crystal, symmetry, case, theory, remark, result
the gas-phase dissociation MnI(CO)3 → Mn(CO)3 + I, -, -, B2GP-PLYP-D3(BJ)//ωB97X-D3(BJ), not checked against measurements; the double hybrid and the other functionals disagree; a ground state's spin is unsure; spin-contaminated, bond dissociation energy at 0 K 3.74 eV
a-Ta2O5 (4.7 OH/nm²), -, "bis(ethylcyclopentadienyl)ruthenium adsorbed on a full inhibitor layer of butanethiol (bound by BuSH + OH* → C4H9S* + H2O; 3.1 per nm²), 1.27 nm² periodic slab model", transition-state theory on ωB97M-V//r²SCAN+rVV10, not checked against measurements; one patch of a glass that a learned potential made; the slab has a lower form; with estimated vibrations, Arrhenius E_des for intact molecular desorption at 250 °C 0.89 eV; base-10 logarithm of the rate constant for desorption of the intact molecule in s⁻¹ at 150 °C 7.6; base-10 logarithm of the rate constant for desorption of the intact molecule in s⁻¹ at 250 °C 9.7; base-10 logarithm of the rate constant for desorption of the intact molecule in s⁻¹ at 350 °C 11.0
an isolated pair of neutral Cl and Ir atoms, -, "lowest electronic state found, relative to the separate atoms", scalar-relativistic LDA, "not checked against measurements; lacks spin-orbit coupling, which matters here", interaction energy ΔE_int at 1.6 Å 1.218 eV; interaction energy ΔE_int at 1.8 Å -3.411 eV; interaction energy ΔE_int at 2 Å -4.608 eV
amorphous phase of In-Ga-Zn-O with 4:2:3 cation stoichiometry, -, "Ga atom (bonded to 4 O; to 5 O without the defect; 2.91 Å from the defect) at interstitial H (charge -1; as a hydroxyl; nearest metals In at 2.4 Å, In at 2.5 Å, Ga at 2.9 Å, Ga at 2.9 Å and In at 3.1 Å)", HSE06 on r²SCAN geometries, "such values missed their lab check; a learned potential made the glass; it may ionize in a larger cell; metals trap two of the electrons, and in HSE06 such forms are almost never as stable as charge +1; includes a lasting rearrangement of the glass; the sign means little, as η is near 1", ⁷¹Ga quadrupolar coupling constant C_Q 17.0 MHz
SiGe, F-43m, "PKA on the Ge sublattice, 17.2 eV PKA bonded to 4 Si, 144-atom supercell, 0 K, recoil along [-0.08 -1 -0.75], 33° from the direction to a bonded neighbor, impact parameter 0.6 Å relative to the Ge atom 3.9 Å ahead, single trajectory", PBEsol on r²SCAN geometries, not checked against measurements, "highest potential energy of any trajectory frame, referenced to the ideal crystal 11.78 eV"
H_i in low-density a-InGaZnO4 (ρ = 5.53 g/cm³), -, "simulation cell of 168 atoms, sample ID 7", HSE06 (relaxed in HSE06), a learned potential made the glass; not checked against measurements; the RPA puts such levels lower in energy, "(+1/-1) CTL below the CBM (minimum-energy site for each charge, hydridic H only at -1) -0.51 eV; +1/-1 transition level depth below the conduction band edge, from the global-minimum site of each charge state -0.19 eV"
gamma-InSe, -, Mg interstitial defect (Mg_i), HSE, a lower state may be missing; a further charge may be stable; this method missed its lab check, highest stable charge q 2 e; q_min (lowest stable charge state) 0.00 e
bare (111) surface of cubic bixbyite In2O3, -, "C atom (in C2H5S; bonded to 2 H, C and S) of reacted EtSH (split into C2H5S (on In) and H (on O)), adsorbed at a surface density of 0.56 × 10¹⁴ per cm²", r²SCAN ΔSCF on r²SCAN+rVV10 geometries, not checked against measurements; other products may be lower, "core-level C 1s binding-energy shift (relative to C bonded to 2 H, C and S in gaseous EtSH) -1.03 eV; initial-state part of the C 1s shift (relative to C bonded to 2 H, C and S in gaseous EtSH) 0.46 eV; final-state (screening) part of the C 1s shift (relative to C bonded to 2 H, C and S in gaseous EtSH) -1.49 eV"
ferroelectric LiTaO3, -, W incorporated on the Ta sublattice (WTa), r²SCAN, -, QTAIM charge of the W atom with the defect in the +1 charge state 3.18 e; QTAIM charge of the W atom with the defect in the 0 charge state 2.89 e; QTAIM charge of the W atom with the defect in the -1 charge state 2.59 e; QTAIM charge of the W atom with the defect in the -2 charge state 2.33 e
the gas-phase dissociation WFCl3⁻ → WCl3⁻ + F, -, -, ωB97M-V//ωB97X-D3(BJ), not checked against measurements, dissociation energy (T = 0 K) 5.54 eV
C11b Ti2Pd, -, cell and coordinates from the r²SCAN meta-GGA, r²SCAN, -, Sharvin conductance per unit area through the (001) plane 0.580 ×10¹⁵ S/m²; Sharvin conductance per unit area through the (100) plane 0.727 ×10¹⁵ S/m²; Sharvin conductance per unit area through the (110) plane 0.709 ×10¹⁵ S/m²; Sharvin conductance per unit area through the (101) plane 0.710 ×10¹⁵ S/m²; Sharvin conductance per unit area through the (111) plane 0.705 ×10¹⁵ S/m²
amorphous-state HfOF2, -, "reaction Hf(hfac)2* + F* + Hhfac(g) → Hf(hfac)3* + HF(g) at a top Hf atom (originally bonded to 6 F), in-plane supercell area: 1.39 nm2", ωB97M-V//r²SCAN+rVV10, not checked against measurements; a state may be metastable; crowded by its periodic images; one site of one small amorphous model, ΔE of ligand uptake -0.08 eV
zinc-blende InP, F-43m, Ag incorporated on the In sublattice (AgIn), HSE, -, luminescence band width at 300 K for capture of an electron by the defect with charge -1 0.21 eV
polar orthorhombic (Pca21) HfO2 with Sc on 6.25% of the cation sites and compensating vacancies on 1.56% of the O sites, -, "fully relaxed, single Hf30Sc2O63 SQS", HSE, -, "tr(ε^S)/3 (static, relative) 20.6; static k value along the long a-axis at fixed strain 18.2; ε_22^S (static) 21.9; polar-axis (c) static dielectric constant, strain-clamped 21.8"
amorphous In-Zn mixed oxide with a molar In-to-Zn ratio of 1:2, -, "In atom (bonded to 5 O; 3.88 Å from the defect) at an O vacancy (charge +2; the missing O was bonded to 3 In and 1 Zn; nearest metals In at 2.3 Å, Zn at 2.5 Å, In at 2.7 Å, In at 3.2 Å and In at 3.3 Å)", r²SCAN, "such values missed their lab check, which had only other elements; a learned potential made the glass", ¹¹⁵In NQCC (C_Q) 171 MHz; η (EFG) 0.82
gaseous GaMe(vinyl), -, name: methyl(vinyl)gallium, ωB97M-V//ωB97X-D3(BJ), -, Ga 4p weight in the hole orbital created by vertical ionization 42 %; Ga 4s weight in the hole orbital created by vertical ionization 24 %; C 2p weight in the hole orbital created by vertical ionization 18 %; H 1s weight in the hole orbital created by vertical ionization 5 %; C 2s weight in the hole orbital created by vertical ionization 4 %; portion of the vertically ionised orbital falling outside the shells occupied in the free atoms 7 %
"Y,Mo-codoped polar orthorhombic ZrO2 (Pca2₁) with 12.5% Y and 6.25% Mo on the cation sites", -, "σ = 0, Zr26Y4Mo2O64 SQS (one configuration), homogeneous P reversal through P4_2/nmc", r²SCAN+rVV10, not checked against measurements, "ΔE between final and initial polarization states, E_final − E_initial, with dopants kept on their original sites 0.7 meV per formula unit; spontaneous polarization P_s (half the switched charge along c) 45.1 μC cm⁻²"
"single Ir adatom on Ir(110)-(1×2), with missing rows", -, -, transition-state theory on RPBE with r²SCAN+rVV10's prefactor, the same calculation in r2SCAN+rVV10 missed its lab check on barriers, "rate constant k_hop(25 °C) per path, easiest direction 3.3e-08 s⁻¹; rate constant k_hop(100 °C) per path, easiest direction 0.00029 s⁻¹; rate constant k_hop(250 °C) per path, easiest direction 8.9 s⁻¹; rate constant k_hop(400 °C) per path, easiest direction 2700 s⁻¹"
clean Cu(111), -, "reaction AlH3(NMe3) → AlH3* + NMe3* (AlH3(NMe3) = trihydrido(trimethylamine)aluminium), 0.88 nm² periodic slab model", RPBE//r²SCAN+rVV10, not checked against measurements, reaction energy to the adsorbed products relative to the separated reactants (annealed surface) 0.17 eV
fourth intermediate in the aqueous cleavage of the Si-N bond of Si(NH2)2F-NHSiH3 (a cluster model of silicon nitride) by F⁻, -, "3 further explicit waters, etchant at 1 mol/L, associative path; at this point: adduct", B3LYP-D4/C-PCM, -, length of the Si–N bond to the leaving group 1.998 angstrom; silicon–oxygen distance in the new bond 1.737 angstrom; angle θ between the newly formed bond and the bond to the leaving group (LG) 91 degrees
GaN, P63mc, "ordered alloy with Sc on 1 of 4 Ga sites, wurtzite structure, neutral Ga3ScN4 cell of symmetry P3m1, Sc fills whole (0001) planes, in tension along [0001], other stresses relaxed", GGA-PBEsol, -, Cauchy stress at 15% tensile strain 29.7 GPa; Cauchy stress at 17.5% tensile strain 28.9 GPa
ScAl7N8, Cm, "Ti interstitial defect (Ti_i), ordered alloy", HSE, -, d_NN(Ti–N) at q = +4 1.83 angstrom; d_NN(Ti–N) at q = +3 1.90 angstrom; d_NN(Ti–N) at q = +2 2.09 angstrom; d_NN(Ti–N) at q = +1 2.20 angstrom; d_NN(Ti–N) at q = 0 2.17 angstrom; d_NN(Ti–N) at q = -3 1.99 angstrom
amorphous SiOCN with 11 at.% H (Si40O40N18C10H14 model), -, "reaction Si-C + H2O → Si-OH + H-C of one molecule with one Si-C bond, at one 1.88 Å bond picked as typical, with the attacked Si bonded to 2 O, 1 N and 1 C, and the leaving C to 4 Si at angles of 105°, 111° and 122° to the bond", rev-vdW-DF2 on r²SCAN+rVV10 geometries, "barely checked against measurements; the glass is a bond-switching model; probably about 0.2 eV too low, to judge by coupled cluster on molecules", transition-state energy relative to the gas-phase molecule and pristine glass 1.70 eV; barrier to reaction from the molecule's energetically most favourable state beside the bond 2.03 eV
single Pd atom on freestanding monolayer 1H-MoS2 with a V_Mo defect, -, -, HSE06+rVV10 on r²SCAN+rVV10 geometries, the same calculation in r2SCAN+rVV10 missed its lab check, "E_bind at the most favourable binding site, free-atom reference, positive when bound 6.71 eV; E_TS (through-sheet penetration, free atom = 0) -6.02 eV; energy of the lowest-energy site referenced to the adatom on the pristine sheet -4.55 eV; energy relative to an adatom on the pristine sheet at the transition state for passing through -3.86 eV"